DFT results

transition-state theory on optB88-vdW//r2SCAN+rVV10 (no better than guessing on published processes) run on bare Rh(111) versus amorphous HfO2 with 6.7 OH per nm², initial uptake of MoO2Cl2 with no inhibitor, precursor at 10 Pa (remark: r2SCAN+rVV10 missed its lab check on sticking probabilities; first steps on ideal surfaces, not a film's selectivity; one patch of a glass that a learned potential made; the limits are for a further step that takes 1 s or no time; this approach missed its lab check on selectivity; uptake on Rh(111) may be too high) finished: lower estimate of log10 of the relative uptake rate, Rh(111) vs. HfO2, at T = 550 °C = -2.1, upper limit of log10 of the uptake rate on Rh(111) over that on HfO2 at 550 °C = 0.1